DFT results

DFT (PBE) predicts that cubic lead hafnate (remark: doubtful) has a reciprocal of the direction-averaged inverse hole effective mass of 1.633 m₀.
DFT (PBE) predicts that C2SiTi (space group P6_3mc) (-3% (0001) biaxial strain, out-of-plane dimension fixed) has a reciprocal of the direction-averaged inverse hole effective mass of 0.390 m₀, an elastic strain energy of 32.06 meV/atom and a mean biaxial stress (tension positive) of -15.11 GPa.
DFT (PBE) predicts that C8Si7Zr (space group P3m1) has a reciprocal of the direction-averaged inverse hole effective mass of 0.894 m₀.
optB88-vdW gives InGa3Se4 (space group P3m1) a reciprocal of the direction-averaged inverse hole effective mass of 0.192 m₀.
r2SCAN+D4 gives Ag3SI (space group R3) a reciprocal of the direction-averaged inverse hole effective mass of 1.130 m₀, a polycrystalline shear modulus in the Voigt-Reuss-Hill approximation of 11.88 GPa, a VRH Young's modulus of 33.09 GPa, an elastic stiffness constant C11 of 74.93 GPa and an elastic stiffness constant C12 of 48.37 GPa.
DFT (PBEsol) predicts that AlN2Sc (space group P-6m2) (fixed InAlN2 cell) has a reciprocal of the direction-averaged inverse hole effective mass of 0.310 m₀.
DFT (LDA) gives tin(IV) chloride (SnCl4) (space group P2/c) (remark: doubtful) a reciprocal of the direction-averaged inverse hole effective mass of 1.090 m₀.
DFT (PBE) gives CdZn2In2O6 (space group R3m) (+1.6% biaxial strain in the (11-20) plane) a reciprocal of the direction-averaged inverse hole effective mass of 0.847 m₀.